Relaxed structures from a DFT study of these cases:
- atomic F on the N-terminated ε-TaN(10-11) surface; 1.2 F atoms/nm²
- subsurface interstitial F under the N-terminated ε-TaN(10-11) surface; 1.2 F atoms/nm²
- inward diffusion of F at the N-terminated ε-TaN(10-11) surface; 1.2 F atoms/nm²
- outward diffusion of F at the N-terminated ε-TaN(10-11) surface; 1.2 F atoms/nm²
- the transition state for diffusion of F into the N-terminated ε-TaN(10-11) surface; 1.2 F atoms/nm²

They can include metastable forms, forms that only their symmetry keeps from distorting, and reference structures, such as a clean host or a free molecule. Many lattices were held, and may come from another functional. Learned potentials proposed many of the starting structures, and made any amorphous part.

A slab (1 F, 45 N and 45 Ta atoms), relaxed in rev-vdW-DF2 with the first 33 atoms held:
91
Lattice="9.488 0 0 -3.4012 8.8574 0 0 0 25.2" pbc="T T F"
N 0.359 2.33 5.5
N 5.551 5.282 5.5
N 1.255 8.235 5.5
Ta 6.535 0.306 6.053
Ta 2.239 3.258 6.053
Ta -2.057 6.211 6.053
Ta 0.359 0.523 6.462
N 7.238 2.316 6.462
Ta 5.551 3.475 6.462
N 2.942 5.268 6.462
Ta 1.254 6.428 6.462
N -1.355 8.221 6.462
Ta 3.671 0.74 6.87
Ta -0.625 3.692 6.87
Ta 4.566 6.645 6.87
N 3.864 2.828 7.423
N -0.433 5.78 7.423
N 4.759 8.732 7.423
N 5.551 0.68 7.949
N 1.254 3.633 7.949
N 6.446 6.585 7.949
Ta 7.431 1.608 8.502
Ta 3.134 4.561 8.502
Ta -1.162 7.513 8.502
N 2.942 0.666 8.91
Ta 1.254 1.825 8.91
N -1.355 3.619 8.91
Ta 6.446 4.778 8.91
N 3.837 6.571 8.91
Ta 2.15 7.73 8.91
Ta 4.566 2.043 9.318
Ta 0.27 4.995 9.318
Ta 5.462 7.948 9.318
N -0.429 1.178 9.876
N 4.762 4.133 9.876
N 0.468 7.083 9.879
N 6.446 1.98 10.404
N 2.149 4.932 10.407
N -2.147 7.885 10.404
Ta 8.328 2.915 10.949
Ta 4.031 5.869 10.954
Ta -0.263 8.82 10.951
Ta 6.449 0.175 11.358
N 3.84 1.972 11.366
Ta 2.154 3.126 11.357
N -0.458 4.925 11.366
Ta -2.145 6.08 11.359
N 4.732 7.877 11.372
Ta 0.272 0.395 11.773
Ta 5.464 3.351 11.772
Ta 1.171 6.301 11.782
N 0.466 2.487 12.318
N 5.657 5.445 12.324
N 1.367 8.39 12.325
N 2.152 0.334 12.844
N 7.346 3.283 12.844
N 3.051 6.242 12.859
Ta 4.037 1.263 13.419
Ta -0.263 4.218 13.415
Ta 4.922 7.172 13.432
N 9.027 0.313 13.804
Ta 7.345 1.474 13.806
N 4.746 3.263 13.807
Ta 3.066 4.43 13.811
N 0.443 6.229 13.823
Ta -1.246 7.381 13.8
Ta 1.163 1.697 14.221
Ta 6.361 4.643 14.221
Ta 2.064 7.616 14.242
N 5.647 0.832 14.764
N 1.362 3.789 14.757
N 6.551 6.739 14.755
N 3.042 1.603 15.293
N -1.251 4.547 15.289
N 3.948 7.507 15.378
Ta 4.97 2.624 15.888
Ta 0.646 5.597 15.9
Ta 5.876 8.545 15.876
Ta 8.185 2.691 16.209
Ta 3.89 5.609 16.22
N 1.273 7.579 16.223
Ta -0.428 8.616 16.216
N 0.447 1.669 16.281
N 5.649 4.609 16.274
Ta 2.085 3.082 16.551
Ta -2.211 6.03 16.552
Ta 6.377 0.1 16.702
N 6.542 2.043 17.108
N 2.229 4.978 17.111
N -2.075 7.927 17.122
F 3.039 8.152 18.432

A slab (1 F, 45 N and 45 Ta atoms), relaxed in rev-vdW-DF2 with the first 33 atoms held:
91
Lattice="9.488 0 0 -3.4012 8.8574 0 0 0 25.2" pbc="T T F"
N 0.359 2.33 5.5
N 5.551 5.282 5.5
N 1.255 8.235 5.5
Ta 6.535 0.306 6.053
Ta 2.239 3.258 6.053
Ta -2.057 6.211 6.053
Ta 0.359 0.523 6.462
N 7.238 2.316 6.462
Ta 5.551 3.475 6.462
N 2.942 5.268 6.462
Ta 1.254 6.428 6.462
N -1.355 8.221 6.462
Ta 3.671 0.74 6.87
Ta -0.625 3.692 6.87
Ta 4.566 6.645 6.87
N 3.864 2.828 7.423
N -0.433 5.78 7.423
N 4.759 8.732 7.423
N 5.551 0.68 7.949
N 1.254 3.633 7.949
N 6.446 6.585 7.949
Ta 7.431 1.608 8.502
Ta 3.134 4.561 8.502
Ta -1.162 7.513 8.502
N 2.942 0.666 8.91
Ta 1.254 1.825 8.91
N -1.355 3.619 8.91
Ta 6.446 4.778 8.91
N 3.837 6.571 8.91
Ta 2.15 7.73 8.91
Ta 4.566 2.043 9.318
Ta 0.27 4.995 9.318
Ta 5.462 7.948 9.318
N -0.43 1.18 9.877
N 4.763 4.132 9.878
N 0.466 7.083 9.878
N 6.445 1.98 10.406
N 2.148 4.933 10.405
N -2.147 7.885 10.406
Ta 4.031 5.867 10.95
Ta -0.266 8.818 10.95
Ta 8.327 2.917 10.953
Ta 6.447 0.173 11.357
N 3.839 1.972 11.363
Ta 2.153 3.13 11.361
N -0.459 4.925 11.374
Ta -2.143 6.082 11.364
N 4.732 7.877 11.366
Ta 0.273 0.399 11.772
Ta 5.466 3.35 11.776
Ta 1.166 6.299 11.777
N 0.465 2.495 12.323
N 5.66 5.443 12.326
N 1.36 8.389 12.322
N 2.155 0.334 12.848
N 3.048 6.243 12.847
N 7.348 3.289 12.858
Ta 4.037 1.269 13.407
Ta -0.266 4.222 13.433
Ta 4.921 7.174 13.415
N 9.038 0.311 13.805
Ta 7.356 1.472 13.807
N 4.745 3.272 13.815
Ta 3.06 4.435 13.803
N 0.435 6.213 13.824
Ta -1.239 7.384 13.817
Ta 1.161 1.703 14.219
Ta 6.356 4.651 14.236
Ta 2.048 7.595 14.231
N 5.653 0.835 14.758
N 1.372 3.805 14.766
N 6.546 6.738 14.761
N 3.037 1.613 15.26
N 3.924 7.519 15.29
N -1.244 4.539 15.377
Ta 4.945 2.633 15.888
Ta 0.694 5.557 15.895
Ta 5.85 8.526 15.888
Ta 8.182 2.649 16.206
Ta 3.899 5.678 16.229
Ta -0.408 8.656 16.215
N 0.452 1.663 16.275
N 5.62 4.625 16.282
N 1.309 7.567 16.293
Ta 6.352 0.13 16.565
Ta 2.116 3.065 16.562
Ta -2.277 6.028 16.59
N 6.524 2.022 17.12
N 2.276 4.959 17.131
N -2.047 7.963 17.092
F -0.564 5.668 17.711

A slab (1 F, 45 N and 45 Ta atoms), relaxed in rev-vdW-DF2 with the first 33 atoms held:
91
Lattice="9.488 0 0 -3.4012 8.8574 0 0 0 25.2" pbc="T T F"
N 0.359 2.33 5.5
N 5.551 5.282 5.5
N 1.255 8.235 5.5
Ta 6.535 0.306 6.053
Ta 2.239 3.258 6.053
Ta -2.057 6.211 6.053
Ta 0.359 0.523 6.462
N 7.238 2.316 6.462
Ta 5.551 3.475 6.462
N 2.942 5.268 6.462
Ta 1.254 6.428 6.462
N -1.355 8.221 6.462
Ta 3.671 0.74 6.87
Ta -0.625 3.692 6.87
Ta 4.566 6.645 6.87
N 3.864 2.828 7.423
N -0.433 5.78 7.423
N 4.759 8.732 7.423
N 5.551 0.68 7.949
N 1.254 3.633 7.949
N 6.446 6.585 7.949
Ta 7.431 1.608 8.502
Ta 3.134 4.561 8.502
Ta -1.162 7.513 8.502
N 2.942 0.666 8.91
Ta 1.254 1.825 8.91
N -1.355 3.619 8.91
Ta 6.446 4.778 8.91
N 3.837 6.571 8.91
Ta 2.15 7.73 8.91
Ta 4.566 2.043 9.318
Ta 0.27 4.995 9.318
Ta 5.462 7.948 9.318
N -0.429 1.178 9.88
N 4.763 4.134 9.878
N 0.468 7.083 9.879
N 6.443 1.979 10.406
N 2.153 4.932 10.404
N -2.149 7.885 10.404
Ta 8.321 2.915 10.947
Ta -0.261 8.82 10.949
Ta 4.032 5.872 10.953
Ta 6.445 0.177 11.369
N 3.842 1.97 11.371
Ta 2.159 3.128 11.357
N -0.455 4.917 11.354
Ta -2.142 6.073 11.354
N 4.733 7.88 11.373
Ta 0.27 0.393 11.784
Ta 5.458 3.35 11.779
Ta 1.175 6.296 11.777
N 0.46 2.496 12.312
N 5.653 5.442 12.324
N 1.361 8.389 12.336
N 2.167 0.318 12.815
N 7.338 3.293 12.846
N 3.052 6.244 12.859
Ta 4.016 1.267 13.438
Ta -0.275 4.228 13.41
Ta 4.927 7.18 13.426
Ta -1.214 7.294 13.739
Ta 7.328 1.488 13.814
N 4.731 3.265 13.822
Ta 3.055 4.433 13.816
N 0.467 6.193 13.81
N 9.001 0.343 13.854
Ta 1.119 1.79 14.202
Ta 6.344 4.644 14.228
Ta 2.052 7.599 14.251
N 5.649 0.838 14.782
N 1.354 3.806 14.77
N 6.549 6.704 14.751
F -1.854 8.774 15.044
N 3.082 1.62 15.346
N -1.269 4.573 15.279
N 3.916 7.507 15.296
Ta 4.944 2.638 15.906
Ta 0.656 5.57 15.906
Ta 5.687 8.51 15.99
N 0.37 1.688 16.261
Ta 8.162 2.761 16.251
N 5.614 4.624 16.29
Ta 3.892 5.673 16.26
N 1.382 7.536 16.364
Ta -0.288 8.616 16.407
Ta 6.361 0.153 16.608
Ta 2.049 3.075 16.595
Ta -2.231 6.069 16.577
N 6.516 2.053 17.136
N 2.247 4.957 17.144
N -2.02 7.903 17.225

A slab (1 F, 45 N and 45 Ta atoms), relaxed in rev-vdW-DF2 with the first 33 atoms held:
91
Lattice="9.488 0 0 -3.4012 8.8574 0 0 0 25.2" pbc="T T F"
N 0.359 2.33 5.5
N 5.551 5.282 5.5
N 1.255 8.235 5.5
Ta 6.535 0.306 6.053
Ta 2.239 3.258 6.053
Ta -2.057 6.211 6.053
Ta 0.359 0.523 6.462
N 7.238 2.316 6.462
Ta 5.551 3.475 6.462
N 2.942 5.268 6.462
Ta 1.254 6.428 6.462
N -1.355 8.221 6.462
Ta 3.671 0.74 6.87
Ta -0.625 3.692 6.87
Ta 4.566 6.645 6.87
N 3.864 2.828 7.423
N -0.433 5.78 7.423
N 4.759 8.732 7.423
N 5.551 0.68 7.949
N 1.254 3.633 7.949
N 6.446 6.585 7.949
Ta 7.431 1.608 8.502
Ta 3.134 4.561 8.502
Ta -1.162 7.513 8.502
N 2.942 0.666 8.91
Ta 1.254 1.825 8.91
N -1.355 3.619 8.91
Ta 6.446 4.778 8.91
N 3.837 6.571 8.91
Ta 2.15 7.73 8.91
Ta 4.566 2.043 9.318
Ta 0.27 4.995 9.318
Ta 5.462 7.948 9.318
N -0.429 1.178 9.877
N 4.762 4.134 9.878
N 0.468 7.085 9.879
N 6.444 1.983 10.399
N 2.15 4.933 10.409
N -2.146 7.882 10.406
Ta 8.328 2.916 10.945
Ta 4.03 5.871 10.956
Ta -0.265 8.819 10.954
Ta 6.449 0.181 11.366
N 3.84 1.97 11.368
Ta 2.154 3.126 11.363
N -0.457 4.924 11.363
Ta -2.143 6.081 11.365
N 4.732 7.876 11.374
Ta 0.276 0.394 11.772
Ta 5.462 3.35 11.772
Ta 1.168 6.304 11.779
N 0.465 2.486 12.321
N 5.656 5.444 12.331
N 1.365 8.391 12.334
N 7.347 3.296 12.84
N 2.15 0.339 12.853
N 3.049 6.237 12.865
Ta 4.026 1.266 13.418
Ta -0.255 4.22 13.405
Ta 4.915 7.17 13.44
N 9.035 0.311 13.781
Ta 7.338 1.484 13.752
N 4.748 3.257 13.812
Ta 3.066 4.421 13.812
N 0.446 6.221 13.82
Ta -1.234 7.384 13.806
Ta 1.144 1.693 14.24
Ta 6.353 4.64 14.228
Ta 2.065 7.586 14.244
N 1.367 3.787 14.75
N 5.649 0.827 14.762
N 6.58 6.721 14.764
N 3.019 1.625 15.279
N -1.254 4.558 15.269
N 3.911 7.445 15.374
F 7.827 0.824 15.807
Ta 4.932 2.604 15.926
Ta 0.64 5.547 15.895
Ta 6.029 8.4 15.908
Ta -0.389 8.662 16.246
N 0.453 1.709 16.343
Ta 8.184 2.855 16.338
N 5.655 4.58 16.286
Ta 3.91 5.621 16.254
N 1.261 7.526 16.334
Ta 2.051 3.09 16.575
Ta -2.186 5.979 16.593
Ta 6.075 0.088 16.696
N 2.237 4.984 17.137
N 6.43 2.041 17.194
N -1.981 7.897 17.179

A slab (1 F, 45 N and 45 Ta atoms), relaxed in rev-vdW-DF2 with the first 33 atoms held:
91
Lattice="9.488 0 0 -3.4012 8.8574 0 0 0 25.2" pbc="T T F"
N 0.359 2.33 5.5
N 5.551 5.282 5.5
N 1.255 8.235 5.5
Ta 6.535 0.306 6.053
Ta 2.239 3.258 6.053
Ta -2.057 6.211 6.053
Ta 0.359 0.523 6.462
N 7.238 2.316 6.462
Ta 5.551 3.475 6.462
N 2.942 5.268 6.462
Ta 1.254 6.428 6.462
N -1.355 8.221 6.462
Ta 3.671 0.74 6.87
Ta -0.625 3.692 6.87
Ta 4.566 6.645 6.87
N 3.864 2.828 7.423
N -0.433 5.78 7.423
N 4.759 8.732 7.423
N 5.551 0.68 7.949
N 1.254 3.633 7.949
N 6.446 6.585 7.949
Ta 7.431 1.608 8.502
Ta 3.134 4.561 8.502
Ta -1.162 7.513 8.502
N 2.942 0.666 8.91
Ta 1.254 1.825 8.91
N -1.355 3.619 8.91
Ta 6.446 4.778 8.91
N 3.837 6.571 8.91
Ta 2.15 7.73 8.91
Ta 4.566 2.043 9.318
Ta 0.27 4.995 9.318
Ta 5.462 7.948 9.318
N -0.427 1.181 9.881
N 4.765 4.127 9.88
N 0.464 7.086 9.876
N 6.446 1.977 10.414
N 2.149 4.93 10.408
N -2.146 7.89 10.405
Ta 4.027 5.86 10.944
Ta -0.277 8.832 10.948
Ta 8.327 2.911 10.957
N 4.747 7.875 11.342
Ta 6.457 0.176 11.371
N 3.838 1.981 11.373
Ta 2.153 3.13 11.376
N -0.46 4.917 11.369
Ta -2.137 6.083 11.36
Ta 0.279 0.404 11.786
Ta 5.468 3.346 11.786
Ta 1.161 6.293 11.761
N 0.466 2.483 12.342
N 5.668 5.43 12.31
N 1.334 8.406 12.287
N 2.157 0.344 12.861
N 7.349 3.279 12.873
N 3.044 6.255 12.853
Ta 4.998 7.165 13.318
Ta 4.038 1.284 13.428
Ta -0.266 4.21 13.425
Ta 7.361 1.471 13.844
N 4.749 3.283 13.837
Ta 3.064 4.443 13.84
N 0.408 6.214 13.8
Ta -1.273 7.391 13.834
N 9.038 0.284 13.878
Ta 1.926 7.633 14.145
Ta 1.177 1.688 14.251
Ta 6.353 4.671 14.255
N 5.669 0.816 14.8
N 1.376 3.791 14.778
N 6.508 6.772 14.838
F 3.799 7.376 15.029
N 3.067 1.612 15.313
N -1.243 4.539 15.288
Ta 4.971 2.643 15.913
Ta 0.687 5.581 15.888
Ta 5.973 8.52 16.042
N 1.386 7.558 16.23
Ta -0.341 8.614 16.226
N 0.483 1.651 16.346
Ta 8.217 2.722 16.256
N 5.657 4.638 16.37
Ta 3.937 5.667 16.438
Ta 2.114 3.091 16.582
Ta -2.091 5.989 16.595
Ta 6.393 0.116 16.69
N 6.578 2.01 17.171
N 2.264 4.975 17.186
N 4.459 7.683 17.208
N -1.929 7.898 17.196

A slab (1 F, 45 N and 45 Ta atoms), relaxed in rev-vdW-DF2 with the first 33 atoms held:
91
Lattice="9.488 0 0 -3.4012 8.8574 0 0 0 25.2" pbc="T T F"
N 0.359 2.33 5.5
N 5.551 5.282 5.5
N 1.255 8.235 5.5
Ta 6.535 0.306 6.053
Ta 2.239 3.258 6.053
Ta -2.057 6.211 6.053
Ta 0.359 0.523 6.462
N 7.238 2.316 6.462
Ta 5.551 3.475 6.462
N 2.942 5.268 6.462
Ta 1.254 6.428 6.462
N -1.355 8.221 6.462
Ta 3.671 0.74 6.87
Ta -0.625 3.692 6.87
Ta 4.566 6.645 6.87
N 3.864 2.828 7.423
N -0.433 5.78 7.423
N 4.759 8.732 7.423
N 5.551 0.68 7.949
N 1.254 3.633 7.949
N 6.446 6.585 7.949
Ta 7.431 1.608 8.502
Ta 3.134 4.561 8.502
Ta -1.162 7.513 8.502
N 2.942 0.666 8.91
Ta 1.254 1.825 8.91
N -1.355 3.619 8.91
Ta 6.446 4.778 8.91
N 3.837 6.571 8.91
Ta 2.15 7.73 8.91
Ta 4.566 2.043 9.318
Ta 0.27 4.995 9.318
Ta 5.462 7.948 9.318
N -0.431 1.179 9.885
N 4.754 4.145 9.871
N 0.461 7.086 9.882
N 6.457 1.971 10.373
N 2.143 4.938 10.408
N -2.145 7.888 10.41
Ta 8.316 2.918 10.964
Ta 4.021 5.882 10.951
Ta -0.266 8.827 10.956
Ta 6.48 0.087 11.286
N 3.81 2.005 11.387
Ta 2.128 3.137 11.368
N -0.459 4.924 11.373
Ta -2.138 6.087 11.369
N 4.762 7.854 11.363
Ta 5.429 3.458 11.748
Ta 0.27 0.4 11.789
Ta 1.16 6.3 11.786
N 0.453 2.489 12.346
N 5.653 5.464 12.336
N 1.35 8.356 12.316
F 5.841 1.557 12.605
N 2.134 0.335 12.871
N 7.378 3.311 12.892
N 3.045 6.254 12.862
Ta -0.264 4.23 13.44
Ta 4.924 7.176 13.446
Ta 3.915 1.266 13.49
N 4.701 3.282 13.816
Ta 3.039 4.448 13.83
N 0.443 6.225 13.834
Ta -1.244 7.376 13.831
N 9.07 0.297 13.857
Ta 7.454 1.484 13.936
Ta 2.052 7.621 14.248
Ta 1.147 1.704 14.268
Ta 6.347 4.65 14.254
N 5.684 0.839 14.826
N 1.352 3.799 14.788
N 6.552 6.74 14.788
N 3.017 1.603 15.343
N -1.258 4.557 15.325
N 3.934 7.516 15.327
Ta 4.953 2.646 15.923
Ta 0.654 5.603 15.919
Ta 5.853 8.54 15.942
Ta 3.886 5.663 16.249
Ta 8.201 2.716 16.29
N 5.625 4.626 16.313
N 1.33 7.587 16.313
Ta -0.414 8.605 16.271
N 0.451 1.675 16.358
Ta 6.377 0.144 16.611
Ta 2.074 3.1 16.592
Ta -2.21 6.031 16.582
N 2.233 5.003 17.146
N 6.525 2.048 17.162
N -2.06 7.929 17.163

A slab (1 F, 45 N and 45 Ta atoms), relaxed in rev-vdW-DF2 with the first 33 atoms held:
91
Lattice="9.488 0 0 -3.4012 8.8574 0 0 0 25.2" pbc="T T F"
N 0.359 2.33 5.5
N 5.551 5.282 5.5
N 1.255 8.235 5.5
Ta 6.535 0.306 6.053
Ta 2.239 3.258 6.053
Ta -2.057 6.211 6.053
Ta 0.359 0.523 6.462
N 7.238 2.316 6.462
Ta 5.551 3.475 6.462
N 2.942 5.268 6.462
Ta 1.254 6.428 6.462
N -1.355 8.221 6.462
Ta 3.671 0.74 6.87
Ta -0.625 3.692 6.87
Ta 4.566 6.645 6.87
N 3.864 2.828 7.423
N -0.433 5.78 7.423
N 4.759 8.732 7.423
N 5.551 0.68 7.949
N 1.254 3.633 7.949
N 6.446 6.585 7.949
Ta 7.431 1.608 8.502
Ta 3.134 4.561 8.502
Ta -1.162 7.513 8.502
N 2.942 0.666 8.91
Ta 1.254 1.825 8.91
N -1.355 3.619 8.91
Ta 6.446 4.778 8.91
N 3.837 6.571 8.91
Ta 2.15 7.73 8.91
Ta 4.566 2.043 9.318
Ta 0.27 4.995 9.318
Ta 5.462 7.948 9.318
N -0.433 1.167 9.873
N 4.789 4.14 9.889
N 0.466 7.081 9.884
N 6.455 1.963 10.405
N 2.114 4.923 10.395
N -2.147 7.883 10.41
Ta 4.057 5.957 10.905
Ta 8.336 2.902 10.955
Ta -0.272 8.81 10.962
Ta 2.05 3.049 11.331
Ta 6.437 0.166 11.381
N 3.818 1.927 11.365
N -0.452 4.914 11.381
Ta -2.127 6.08 11.37
N 4.733 7.888 11.383
Ta 0.263 0.388 11.792
Ta 5.572 3.297 11.779
Ta 1.171 6.297 11.793
F 3.661 4.183 12.008
N 5.679 5.44 12.314
N 1.346 8.386 12.346
N 0.425 2.459 12.352
N 2.144 0.332 12.87
N 7.357 3.275 12.878
N 3.027 6.26 12.914
Ta 4.022 1.268 13.443
Ta -0.274 4.216 13.448
Ta 4.919 7.157 13.45
N 9.023 0.299 13.836
Ta 7.343 1.457 13.839
N 0.434 6.211 13.844
Ta -1.245 7.377 13.828
N 4.731 3.257 13.893
Ta 3.006 4.44 13.977
Ta 1.149 1.686 14.263
Ta 6.341 4.651 14.255
Ta 2.041 7.605 14.259
N 5.644 0.836 14.792
N 1.311 3.776 14.836
N 6.544 6.737 14.781
N 3.022 1.598 15.332
N -1.276 4.546 15.323
N 3.922 7.496 15.328
Ta 4.936 2.639 15.944
Ta 0.629 5.583 15.942
Ta 5.826 8.534 15.923
N 0.418 1.658 16.321
Ta 8.172 2.696 16.257
N 5.607 4.63 16.323
Ta 3.852 5.657 16.303
N 1.319 7.574 16.318
Ta -0.424 8.605 16.261
Ta 6.37 0.131 16.589
Ta 2.059 3.071 16.621
Ta -2.231 6.034 16.585
N -2.079 7.931 17.146
N 6.523 2.03 17.154
N 2.196 4.975 17.195

A slab (1 F, 45 N and 45 Ta atoms), relaxed in rev-vdW-DF2 with the first 33 atoms held:
91
Lattice="9.488 0 0 -3.4012 8.8574 0 0 0 25.2" pbc="T T F"
N 0.359 2.33 5.5
N 5.551 5.282 5.5
N 1.255 8.235 5.5
Ta 6.535 0.306 6.053
Ta 2.239 3.258 6.053
Ta -2.057 6.211 6.053
Ta 0.359 0.523 6.462
N 7.238 2.316 6.462
Ta 5.551 3.475 6.462
N 2.942 5.268 6.462
Ta 1.254 6.428 6.462
N -1.355 8.221 6.462
Ta 3.671 0.74 6.87
Ta -0.625 3.692 6.87
Ta 4.566 6.645 6.87
N 3.864 2.828 7.423
N -0.433 5.78 7.423
N 4.759 8.732 7.423
N 5.551 0.68 7.949
N 1.254 3.633 7.949
N 6.446 6.585 7.949
Ta 7.431 1.608 8.502
Ta 3.134 4.561 8.502
Ta -1.162 7.513 8.502
N 2.942 0.666 8.91
Ta 1.254 1.825 8.91
N -1.355 3.619 8.91
Ta 6.446 4.778 8.91
N 3.837 6.571 8.91
Ta 2.15 7.73 8.91
Ta 4.566 2.043 9.318
Ta 0.27 4.995 9.318
Ta 5.462 7.948 9.318
N -0.429 1.18 9.884
N 4.763 4.132 9.883
N 0.467 7.078 9.884
N 6.443 2.009 10.38
N 2.15 4.926 10.415
N -2.148 7.882 10.409
Ta 8.334 2.916 10.957
Ta 4.029 5.861 10.961
Ta -0.273 8.818 10.955
Ta 6.418 0.199 11.25
N 4.739 7.87 11.333
N 3.844 1.965 11.376
Ta 2.156 3.119 11.373
N -0.45 4.923 11.379
Ta -2.133 6.076 11.365
Ta 0.27 0.385 11.793
Ta 5.465 3.342 11.787
Ta 1.178 6.295 11.788
N 0.467 2.482 12.338
N 5.672 5.418 12.334
N 1.331 8.387 12.302
N 2.157 0.331 12.861
N 7.361 3.32 12.86
N 3.055 6.199 12.897
F 3.488 8.535 13.219
Ta 4.04 1.245 13.443
Ta -0.26 4.213 13.443
Ta 5 7.067 13.464
N 4.754 3.248 13.837
Ta 3.065 4.395 13.835
N 0.426 6.192 13.838
Ta -1.238 7.377 13.824
N 9.065 0.33 13.853
Ta 7.392 1.584 13.886
Ta 1.175 1.686 14.248
Ta 6.374 4.633 14.257
Ta 1.965 7.524 14.328
N 5.646 0.866 14.823
N 1.364 3.769 14.787
N 6.569 6.726 14.799
N 3.045 1.583 15.317
N -1.247 4.546 15.336
N 3.932 7.435 15.326
Ta 4.957 2.627 15.933
Ta 0.643 5.558 15.941
Ta 5.829 8.532 15.931
N 0.446 1.653 16.317
Ta 8.196 2.705 16.282
N 5.64 4.604 16.324
Ta 3.888 5.614 16.282
N 1.32 7.566 16.349
Ta -0.422 8.596 16.261
Ta 6.405 0.126 16.584
Ta 2.084 3.057 16.587
Ta -2.212 6.022 16.602
N -2.076 7.926 17.149
N 6.536 2.014 17.168
N 2.219 4.958 17.159

A slab (1 F, 45 N and 45 Ta atoms), relaxed in rev-vdW-DF2 with the first 33 atoms held:
91
Lattice="9.488 0 0 -3.4012 8.8574 0 0 0 25.2" pbc="T T F"
N 0.359 2.33 5.5
N 5.551 5.282 5.5
N 1.255 8.235 5.5
Ta 6.535 0.306 6.053
Ta 2.239 3.258 6.053
Ta -2.057 6.211 6.053
Ta 0.359 0.523 6.462
N 7.238 2.316 6.462
Ta 5.551 3.475 6.462
N 2.942 5.268 6.462
Ta 1.254 6.428 6.462
N -1.355 8.221 6.462
Ta 3.671 0.74 6.87
Ta -0.625 3.692 6.87
Ta 4.566 6.645 6.87
N 3.864 2.828 7.423
N -0.433 5.78 7.423
N 4.759 8.732 7.423
N 5.551 0.68 7.949
N 1.254 3.633 7.949
N 6.446 6.585 7.949
Ta 7.431 1.608 8.502
Ta 3.134 4.561 8.502
Ta -1.162 7.513 8.502
N 2.942 0.666 8.91
Ta 1.254 1.825 8.91
N -1.355 3.619 8.91
Ta 6.446 4.778 8.91
N 3.837 6.571 8.91
Ta 2.15 7.73 8.91
Ta 4.566 2.043 9.318
Ta 0.27 4.995 9.318
Ta 5.462 7.948 9.318
N -0.429 1.181 9.884
N 4.765 4.129 9.883
N 0.464 7.08 9.881
N 6.445 1.999 10.391
N 2.149 4.929 10.409
N -2.147 7.885 10.408
Ta 8.332 2.912 10.96
Ta 4.026 5.859 10.951
Ta -0.275 8.823 10.953
Ta 6.427 0.19 11.274
N 4.742 7.874 11.336
N 3.845 1.973 11.373
Ta 2.158 3.126 11.378
N -0.457 4.92 11.377
Ta -2.137 6.078 11.365
Ta 0.277 0.39 11.792
Ta 5.467 3.338 11.791
Ta 1.169 6.295 11.773
N 0.467 2.481 12.339
N 5.672 5.41 12.324
N 1.335 8.399 12.294
N 2.16 0.338 12.858
N 7.357 3.294 12.876
N 3.043 6.211 12.858
F 3.503 8.478 13.304
Ta 4.041 1.267 13.438
Ta -0.27 4.204 13.441
Ta 5.036 7.061 13.431
N 4.746 3.275 13.847
Ta 3.054 4.427 13.82
N 0.403 6.191 13.826
Ta -1.257 7.387 13.833
N 9.088 0.304 13.863
Ta 7.397 1.555 13.914
Ta 1.184 1.694 14.248
Ta 6.366 4.645 14.262
Ta 1.909 7.538 14.296
N 5.613 0.875 14.826
N 1.373 3.784 14.785
N 6.547 6.738 14.844
N 3.057 1.61 15.315
N -1.244 4.533 15.319
Ta 4.967 2.653 15.93
Ta 0.659 5.559 15.92
Ta 5.885 8.494 15.937
N 0.474 1.631 16.325
Ta 8.212 2.703 16.277
N 5.608 4.666 16.334
Ta 3.901 5.79 16.305
N 1.309 7.562 16.306
Ta -0.418 8.611 16.257
Ta 6.395 0.039 16.606
Ta 2.12 3.091 16.585
Ta -2.133 5.984 16.612
N 6.568 1.981 17.145
N 2.274 4.991 17.135
N 4.395 7.578 17.156
N -2.008 7.876 17.183

A slab (1 F, 45 N and 45 Ta atoms), relaxed in rev-vdW-DF2 with the first 33 atoms held:
91
Lattice="9.488 0 0 -3.4012 8.8574 0 0 0 25.2" pbc="T T F"
N 0.359 2.33 5.5
N 5.551 5.282 5.5
N 1.255 8.235 5.5
Ta 6.535 0.306 6.053
Ta 2.239 3.258 6.053
Ta -2.057 6.211 6.053
Ta 0.359 0.523 6.462
N 7.238 2.316 6.462
Ta 5.551 3.475 6.462
N 2.942 5.268 6.462
Ta 1.254 6.428 6.462
N -1.355 8.221 6.462
Ta 3.671 0.74 6.87
Ta -0.625 3.692 6.87
Ta 4.566 6.645 6.87
N 3.864 2.828 7.423
N -0.433 5.78 7.423
N 4.759 8.732 7.423
N 5.551 0.68 7.949
N 1.254 3.633 7.949
N 6.446 6.585 7.949
Ta 7.431 1.608 8.502
Ta 3.134 4.561 8.502
Ta -1.162 7.513 8.502
N 2.942 0.666 8.91
Ta 1.254 1.825 8.91
N -1.355 3.619 8.91
Ta 6.446 4.778 8.91
N 3.837 6.571 8.91
Ta 2.15 7.73 8.91
Ta 4.566 2.043 9.318
Ta 0.27 4.995 9.318
Ta 5.462 7.948 9.318
N -0.429 1.179 9.877
N 4.763 4.134 9.873
N 0.466 7.084 9.882
N 6.448 1.983 10.402
N 2.146 4.932 10.409
N -2.148 7.884 10.404
Ta 4.028 5.863 10.949
Ta 8.329 2.916 10.954
Ta -0.266 8.815 10.955
Ta 6.459 0.179 11.356
N 3.835 1.982 11.358
Ta 2.142 3.13 11.367
N -0.457 4.921 11.372
Ta -2.148 6.075 11.361
N 4.735 7.872 11.365
Ta 0.268 0.395 11.779
Ta 5.47 3.36 11.767
Ta 1.159 6.305 11.782
N 0.459 2.484 12.336
N 5.65 5.434 12.318
N 1.388 8.406 12.335
N 2.119 0.323 12.836
N 3.054 6.221 12.849
N 7.345 3.291 12.856
Ta 4.053 1.359 13.378
Ta -0.273 4.212 13.437
Ta 4.931 7.162 13.423
N 9.04 0.302 13.828
Ta 7.371 1.479 13.812
N 4.736 3.283 13.816
Ta 3.036 4.419 13.829
N 0.418 6.186 13.831
Ta -1.344 7.306 13.778
Ta 1.165 1.689 14.244
Ta 6.34 4.645 14.241
Ta 2.165 7.552 14.226
F 0.256 8.446 14.481
N 5.683 0.843 14.741
N 1.338 3.788 14.786
N 6.507 6.72 14.793
N 3.013 1.635 15.341
N -1.272 4.553 15.315
N 3.939 7.502 15.313
Ta 4.938 2.628 15.913
Ta 0.633 5.619 15.933
Ta 5.815 8.524 15.922
Ta 8.182 2.702 16.247
N 0.425 1.649 16.308
N 5.609 4.606 16.304
Ta 3.871 5.646 16.252
N 1.318 7.587 16.423
Ta -0.493 8.654 16.453
Ta 6.33 0.13 16.579
Ta 2.058 3.081 16.593
Ta -2.244 6.023 16.588
N 6.515 2.029 17.125
N 2.219 4.982 17.145
N -2.138 7.915 17.232
